First-principles data

Ru(cymene)(tmm) adsorbed on Ru(0001) precovered with 1.9 tmm per nm² (1.59 nm² cell, cymene: p-cymene, tmm: trimethylenemethane) was studied in RPBE//rev-vdW-DF2 (remark: the same calculation in rev-vdW-DF2 missed its lab check on clean surfaces; it binds differently on the clean surface), where its adsorption energy penalty vs. the clean surface (positive = weaker binding) equals -0.39 eV.
Pt(CH2CHCH2)2 adsorbed on Si-terminated PtSi(011) (axes b < a < c) precovered with 3.8 N(CH3)2 per nm² (1.58 nm² cell) was studied in RPBE//rev-vdW-DF2 (remark: the same calculation in rev-vdW-DF2 missed its lab check on clean surfaces; it binds differently on the clean surface), where its adsorption energy penalty vs. the clean surface (positive = weaker binding) equals 3.62 eV.
Within RPBE//rev-vdW-DF2, Si2Cl6 adsorbed on Ni-terminated δ-Ni2Si(100) (axes b < a < c) precovered with 3.8 CO per nm² (cell cross-section 1.05 nm^2) (remark: the same calculation in rev-vdW-DF2 missed its lab check on clean surfaces; it binds differently on the clean surface) is found to have an adsorption energy penalty vs. the clean surface (positive = weaker binding) of 0.15 eV.
CHOH on the Ir(211) surface at a hexafluoroacetylacetonate precoverage of 1.6 nm⁻² (1.82 nm² cell, hfac: hexafluoroacetylacetonate) was studied in optB88-vdW//rev-vdW-DF2 (remark: the same calculation in rev-vdW-DF2 missed its lab check on clean surfaces; the clean surface's cell may differ in width), where its adsorption energy penalty vs. the clean surface (positive = weaker binding) equals -0.09 eV.
SiH3Cl adsorbed on Si-terminated Mo3Si(110) precovered with 7.4 Br per nm² (1.35 nm² cell) was studied in rev-vdW-DF2 (remark: this method missed its lab check on clean surfaces; it binds differently on the clean surface), where its adsorption energy penalty vs. the clean surface (positive = weaker binding) equals 1.31 eV.
adsorbed RhCl(CO)2 on Rh(211) with preadsorbed O at 7.5 atoms/nm² (cell cross-section 1.07 nm^2) was studied in optB88-vdW//rev-vdW-DF2 (remark: the same calculation in rev-vdW-DF2 missed its lab check on clean surfaces; the layer rearranges into a higher form than its reference, and a lower one may exist; an adsorbed state may be short-lived; it may split as it lands), where its adsorption energy penalty vs. the clean surface (positive = weaker binding) equals 1.54 eV.
Within optB88-vdW//rev-vdW-DF2, CoCl2 adsorbed on Al/Co-terminated CoAl(110) precovered with 6.6 H per nm² (0.91 nm² cell) (remark: the same calculation in rev-vdW-DF2 missed its lab check on clean surfaces; it may split as it lands) is found to have an adsorption energy penalty vs. the clean surface (positive = weaker binding) of 0.25 eV.
Within RPBE//rev-vdW-DF2, atomic Cl adsorbed on Si-terminated CoSi2(111) precovered with 4.0 (Cp) per nm² (cell cross-section 1.49 nm^2) (remark: the same calculation in rev-vdW-DF2 missed its lab check on clean surfaces; the surface itself rearranges; the layer rearranges into a lower form than its reference; the clean surface's cell may differ in width) is found to have an adsorption energy penalty vs. the clean surface (positive = weaker binding) of 0.16 eV.
SiH3N(CH3)2 on Ni/Si-terminated NiSi(111) with 1.3 iPr-amd nm⁻² preadsorbed (1.54 nm² cell, iPr-amd: N,N'-diisopropylacetamidinate) was studied in RPBE//rev-vdW-DF2 (remark: the same calculation in rev-vdW-DF2 missed its lab check on clean surfaces; an adsorbed state may be short-lived; it may split as it lands; the clean surface's cell may differ in width), where its adsorption energy penalty vs. the clean surface (positive = weaker binding) equals 1.22 eV.
adsorbed MoF5 on Mo(110) with preadsorbed Zn at 14.3 atoms/nm² (cell cross-section 1.12 nm^2) was studied in rev-vdW-DF2 (remark: this method missed its lab check on clean surfaces; an adsorbed state may be short-lived; it may split as it lands), where its adsorption energy penalty vs. the clean surface (positive = weaker binding) equals 2.79 eV.
Al(C2H5)3 adsorbed on Al-terminated γ-TiAl(110) precovered with 17.5 Al per nm² (1.37 nm² cell) was studied in rev-vdW-DF2 (remark: this method missed its lab check on clean surfaces; an adsorbed state may be short-lived; it may split as it lands), where its adsorption energy penalty vs. the clean surface (positive = weaker binding) equals 0.05 eV.
Nb(CH3)3Cl2 adsorbed on the CH3-precovered Si-terminated NbSi2(10-12) surface (6.5 CH3/nm²) (cell cross-section 1.53 nm^2) was studied in optB88-vdW//rev-vdW-DF2 (remark: the same calculation in rev-vdW-DF2 missed its lab check on clean surfaces; the surface itself rearranges; may include a further rebuilding of the surface; it binds differently on the clean surface), where its adsorption energy penalty vs. the clean surface (positive = weaker binding) equals 0.84 eV.
Al(N(CH3)2)3 adsorbed on Al-terminated RuAl(100) precovered with 11.2 F per nm² (cell cross-section 1.61 nm^2) was studied in RPBE//rev-vdW-DF2 (remark: the same calculation in rev-vdW-DF2 missed its lab check on clean surfaces; the layer rearranges into a higher form than its reference, and a lower one may exist; the search may have missed a lower arrangement of the layer; it binds differently on the clean surface), where its adsorption energy penalty vs. the clean surface (positive = weaker binding) equals 0.53 eV.
adsorbed H2O on the Si-terminated (111) surface of NiSi2 at a preadsorbed Si coverage of 15.6 atoms nm⁻² (cell cross-section 1.15 nm^2) was studied in RPBE//rev-vdW-DF2 (remark: the same calculation in rev-vdW-DF2 missed its lab check on clean surfaces; it binds differently on the clean surface), where its adsorption energy penalty vs. the clean surface (positive = weaker binding) equals 0.00 eV.
Rh(cyclo[CCHCHCHCH]) adsorbed on Al/Rh-terminated RhAl(110) precovered with 3.0 Cl per nm² (cell cross-section 1.01 nm^2) was studied in RPBE//rev-vdW-DF2 (remark: the same calculation in rev-vdW-DF2 missed its lab check on clean surfaces; it binds differently on the clean surface), where its adsorption energy penalty vs. the clean surface (positive = weaker binding) equals 0.05 eV.
Within rev-vdW-DF2, TaI5 on TaSi2(10-12) with Si termination and an H precoverage of 13.8 per nm² (cell cross-section 1.53 nm^2) (remark: this method missed its lab check on clean surfaces; an adsorbed state may be short-lived; the clean surface was searched harder than the layer; it binds differently on the clean surface) is found to have an adsorption energy penalty vs. the clean surface (positive = weaker binding) of 1.55 eV.
Within r²SCAN+rVV10//rev-vdW-DF2, SiCl4 adsorbed on an IrSi(011) slab (axes b < a < c), Si-terminated and precovered with 19.1 Ir per nm² (cell cross-section 1.57 nm^2) (remark: the same calculation in rev-vdW-DF2 missed its lab check on clean surfaces; the surface itself rearranges; it binds differently on the clean surface) is found to have an adsorption energy penalty vs. the clean surface (positive = weaker binding) of -0.30 eV.
Within optB88-vdW//rev-vdW-DF2, Al(CH3)3 adsorbed on Al/Sc-terminated Al3Sc(111) precovered with 4.3 N(CH3)2 per nm² (1.16 nm² cell) (remark: the same calculation in rev-vdW-DF2 missed its lab check on clean surfaces; the surface itself rearranges; it binds differently on the clean surface) is found to have an adsorption energy penalty vs. the clean surface (positive = weaker binding) of 0.05 eV.
Within RPBE//rev-vdW-DF2, CH3 adsorbed on Al-terminated θ-CuAl2(001) precovered with 2.2 Me-amd per nm² (1.83 nm² cell, Me-amd: N,N'-dimethylacetamidinate) (remark: the same calculation in rev-vdW-DF2 missed its lab check on clean surfaces; the layer has a lower arrangement that the search missed; the clean surface's cell may differ in width) is found to have an adsorption energy penalty vs. the clean surface (positive = weaker binding) of 0.19 eV.
Si3H8 on CoSi(100) with mixed Co/Si termination and a Me-amd precoverage of 3.2 per nm² (1.56 nm² cell, Me-amd: N,N'-dimethylacetamidinate) was studied in optB88-vdW//rev-vdW-DF2 (remark: the same calculation in rev-vdW-DF2 missed its lab check on clean surfaces; it may split as it lands; an adsorbate has partly split; an adsorbed state may be short-lived; the layer has a lower arrangement that the search missed; the clean surface's cell may differ in width), where its adsorption energy penalty vs. the clean surface (positive = weaker binding) equals 2.28 eV.
Si2Cl6 adsorbed on Si-terminated tetragonal MoSi2(112) precovered with 3.0 (Cp) per nm² (cell cross-section 1.65 nm^2) was studied in optB88-vdW//rev-vdW-DF2 (remark: the same calculation in rev-vdW-DF2 missed its lab check on clean surfaces; the search may have missed a lower arrangement of the layer; the clean surface's cell may differ in width), where its adsorption energy penalty vs. the clean surface (positive = weaker binding) equals -0.12 eV.